With transition-state theory on rev-vdW-DF2//r²SCAN+rVV10, we obtain for the reaction O-H* + Mo(cht)(CO)3 → O-Mo(CO)3(cht·H)* (Mo(cht)(CO)3 = tricarbonyl(cycloheptatriene)molybdenum) at a full inhibitor layer of butylphosphonic acid (bound by BuPO3H2 + OH* → PC4H10O3* + H2O; 3.4 per nm²), less one molecule per cell, on amorphous SiO2 with 4.1 OH per nm² (1.45 nm² cell, gas at 10 Pa) (remark: not checked against measurements; one patch of a glass that a learned potential made; the slab has a lower form; with estimated vibrations) a decadic logarithm of the rate coefficient in s⁻¹ for reaction out of the adsorbed state at 250 °C of 0.8.
Calculations on SiHCl2(a) → SiHCl(a) + Cl(a) on the Si-terminated (110) face of Mo3Si with rev-vdW-DF2 yield a Si-Cl separation at the saddle point for the dissociating bond of 2.57 Å, a rigid-slab imaginary frequency at the first-order saddle point, given as a positive number of 76 cm^-1, a Bader charge on the adsorbate in the transition state (net) of -0.71 e and a ΔZPE‡ (forward) of -0.02 eV.
With RPBE, we obtain for N2H4 adsorbed on bare NiAl(110) (coverage 1.08 per nm², intact) a shortest N(adsorbate)-Al(surface) bond length of 2.13 Å.
Calculations on NH3 on F/Mo(321) at an F precoverage of 7.2 atoms/nm² (1.11 nm² cell) with rev-vdW-DF2 yield a shortest adsorbate-to-substrate N–Mo bond distance of 2.32 Å and a length of the N–H bond in the adsorbed state of 1.03 Å.
Calculations on gaseous AlCl(OSiH3) (name: chloro(siloxo)aluminium) with r²SCAN-D4//ωB97X-D3(BJ) (remark: not checked against measurements) yield an IE_v of 8.67 eV, an IP_ad of 7.60 eV, an EA_v of 1.43 eV, an adiabatic electron affinity (AEA) of 1.94 eV and an anion VDE of 2.54 eV.
With HISS, we obtain for C replacing Si paired with the Si vacancy (C_Si–V_Si) in zinc-blende Si0.5Ge0.5 (an ordered alloy, net spin 1 μB at charge -1 and 0 μB at charge -2) (remark: the spin is unsure; the same atoms are lower as another defect) a configuration-coordinate difference ΔQ between the q = -1 and q = -2 equilibrium geometries of 3.92 amu^½ Å and a maximum atomic displacement between charge states -1 and -2 of 0.31 Å.
Calculations on SrTiO3 crystallized in a perovskite lattice ((111) film clamped to the lattice of SrRuO3, space group Cc) with r²SCAN+rVV10 (remark: not checked against measurements) yield a Ti-site ECoN of 5.9, a largest Ti displacement magnitude u_max from ideal positions of 0.07 Å and a largest O displacement magnitude u_max from ideal positions of 0.12 Å.
Calculations on a surface In atom (bonded to 4 O; 4.3 Å below the adsorbate-free surface's top heavy atom) beside the adsorbed product of the step O-H* + O-GaMe2* → (O)2GaMe* + CH4 (earlier: GaMe3 binds at O-H and loses Me as CH4) on InGaZnO4 (amorphous, 6.9 surface OH per nm²) (coverage 0.86 per nm²) with PBEsol ΔSCF on r²SCAN+rVV10 geometries (remark: its lab check passed, but had no case like this; one small patch, and a learned potential made the glass; the surface is metastable, as it has a lower form; the product may have lower forms) yield a ΔEB(In 3d5/2) relative to the substrate line of 0.30 eV.
With rev-vdW-DF2//r²SCAN+rVV10, we obtain for the reaction Mo(C6H6)* + H2 → Mo(H2)* + C6H6 (with the co-reactant's H-H bond parted) on amorphous Si3N4 with 4.3 NH2 and 4.3 NH per nm², carrying the product of Mo(C6H6)2 → Mo(C6H6)* + C6H6 (1.16 nm² cell) (remark: not checked against measurements; a higher saddle may lie on the way; a lower path may exist; a structure isn't fully relaxed; includes a rearrangement of the surface; its edge-sharing tetrahedra may be unusually reactive; its electronic state is in doubt; one patch of a glass that a learned potential made; the adsorbed molecule has a nearly broken bond; the precursor's own reaction is doubtful; the products lie above the transition state; the saddle may be that of another motion; the slab has a lower form) a reaction barrier from the adsorbed state of 1.99 eV.
With DFT (PBEsol), we obtain for a free-standing wire, 0.74 nm across and running along [110], of Pt [Fm-3m] (8 atoms per repeat) (remark: this method missed its lab check on elements' work functions) a WF of 5.54 eV.
Calculations on an isolated pair of neutral Ag and Au atoms (lowest electronic state found, head-on collision, by centre-of-mass energy) with scalar-relativistic MP2 (remark: not checked against measurements) yield a r_min at 1 eV of 1.975 Å, a r_min at 3 eV of 1.893 Å, a r_min at 10 eV of 1.729 Å, a r_min at 30 eV of 1.518 Å, a r_min at 100 eV of 1.251 Å and a r_min at 300 eV of 0.997 Å.
Calculations on the gas-phase dissociation LaCl2(NMe2) → LaCl2 + NMe2 with r²SCAN-D4//ωB97X-D3(BJ) (remark: not checked against measurements) yield a 0 K bond dissociation energy of 3.48 eV.
With r2SCAN meta-GGA, we obtain for orthorhombic HfO2 (Pbcn, nonpolar) doped with 12.5 cation% Y and 6.25 anion% F (stress-free, one quasi-random Hf28Y4O60F4 cell) (remark: not checked against measurements) a calculated bandgap energy (counting any defect levels) of 5.46 eV.
Calculations on interstitial Ni in 4H-SiC [P63mc] (4H polytype, neutral, 1e20 defects/cm³) with HSE06 (partly with r²SCAN force constants) + T-matrix and Boltzmann transport (remark: the same calculation in r2SCAN missed its lab check; from a small supercell, whose images affect the defect strongly) yield an average phonon-defect scattering rate at 2 THz of 0.53 ns⁻¹, an average phonon-defect scattering rate at 3 THz of 4.8 ns⁻¹, an average phonon-defect scattering rate at 4 THz of 54 ns⁻¹, an average phonon-defect scattering rate at 6 THz of 130 ns⁻¹, an average phonon-defect scattering rate at 8 THz of 52 ns⁻¹ and an average phonon-defect scattering rate at 12 THz of 49 ns⁻¹.
With LAK, we obtain for CuAu-type IrNb (remark: not checked against measurements; the lattice has imaginary phonons at 295 K in one or more functionals) a ballistic conductance per unit area across the (001) plane of 1.09 ×10¹⁵ S/m², a ballistic conductance per unit area across the (100) plane of 1.17 ×10¹⁵ S/m², a ballistic conductance per unit area across the (110) plane of 1.31 ×10¹⁵ S/m², a ballistic conductance per unit area across the (101) plane of 1.26 ×10¹⁵ S/m², a ballistic conductance per unit area across the (111) plane of 1.31 ×10¹⁵ S/m² and a ⟨G/A⟩ in the ballistic limit, averaged over all plane normals of 1.26 ×10¹⁵ S/m².
Calculations on the gas-phase dissociation InH(NEt2) → In(NEt2) + H with CCSD(T)//ωB97X-D3(BJ) (remark: not checked against measurements) yield a 0 K bond dissociation energy of 0.99 eV.
With PBEsol on r²SCAN geometries, we obtain for Na_Cd at the (111) CTB in CdTe [F-43m] (a rotation twin, charge -1) (remark: not checked against measurements) a dopant segregation energy at the site closest to the fault plane, taken from the side of the polar fault with the lower dopant energy, negative values meaning segregation is favored of -0.013 eV.
Calculations on a pair of neutral Be and Nb atoms in vacuum (lowest electronic state found, head-on collision, by centre-of-mass energy) with scalar-relativistic ωB97M-V (remark: not checked against measurements) yield a r_min at 1000 eV of 0.3512 Å and a r_min at 3000 eV of 0.2084 Å.
With r²SCAN+rVV10, we obtain for a C atom (bonded to 3 H and C) of intact adsorbed Si(nPr)Cl3 on bare Ru(0001) slab (coverage 0.99 per nm²) (remark: at best metastable, as a reacted form is lower) a min. C-H bond distance of 1.09 Å, a max. C-H bond distance of 1.10 Å, a C–C bond length of 1.52 Å and a z coordinate relative to the highest non-hydrogen atom of the slab without adsorbate of 3.6 Å.
With a collision-limit estimate on CCSD(T)//PBE0-D3(BJ), we obtain for the gas-phase reaction InCl2(OSiMe3) → InCl2 + OSiMe3 (remark: not checked against measurements) a log10 of an upper bound on the high-pressure rate constant in s⁻¹ at 200 °C of -21.2, a log10 of an upper bound on the high-pressure rate constant in s⁻¹ at 300 °C of -14.1 and a log10 of an upper bound on the high-pressure rate constant in s⁻¹ at 400 °C of -9.0.
With optB88-vdW//rev-vdW-DF2, we obtain for CH2CHCHCCCH2* → CH2CCCHCHCH* + H* on Al/Ir-terminated IrAl(110) (remark: not checked against measurements) a reaction energy relative to isolated adsorbed species, without coadsorbate interactions of -0.05 eV.
With transition-state theory on r²SCAN+rVV10, we obtain for the reaction Si-CH3 + H2S → Si-SH + CH4 of one molecule with one Si-CH3 bond in methylated silica glass (SiCOH) with three Si atoms for every two methyl groups (simulation cell Si27C18O45H54) (at one 1.85 Å bond picked as typical, with the attacked Si bonded to 3 O and 1 C, and the leaving C to 3 H and 1 Si at angles of 108°, 112° and 113° to the bond) (remark: not checked against measurements; the glass is a bond-switching model; may be several orders of magnitude too high; no tunnelling or back reaction) a log10 of the rate constant in s⁻¹ from the pre-reaction complex at 25 °C of -32.1 and a log10 per-bond rate (s⁻¹, equilibrated with 1 bar of gas, 25 °C) of -35.2.
Calculations on the band of the P-H stretch of PH2 bonded to Ge (one mode per cell) at the reacting site after the step PH3(g) → PH2* + H* (at the two atoms of one dimer (bare Ge and bare Ge)) on clean Si(001)-2×1 (2.4 nm² cell) with DFT (PBEsol) (remark: not checked against measurements; the product may have lower forms; rough, from few k-points) yield an IR band intensity per simulation cell (sum over both field directions parallel to the surface) of 3.7 km/mol.
Calculations on oxygen vacancy with incorporated nitrogen near the interface between amorphous HfO2 and the amorphous InGaZn4O7 beneath it (6.7 Å into the amorphous InGaZn4O7 from interface 1) with TASK (remark: one site in one model; a metastable level in HSE06; the glass itself may hold the carrier; includes a wider rearrangement of the stack; the same calculation in HSE06 missed its lab check) yield an ε(+1/0) − E_VBM, a-InGaZn4O7 of 0.77 eV.